When zinc-blende GeC (F-43m) is calculated with WC, the calculated band gap is 1.5 eV.
When TiPtSi (Pnma) (-4.5% biaxial strain in the (001) plane, other dimensions held) is calculated with DFT-PBEsol, the calculated band gap is 0.0 eV.